formula, space group, case, method, electron affinity [eV]
(010)-oriented HfTiS₄ surface, Pc, 6.2 Å slab, DFT-PBE, 5.33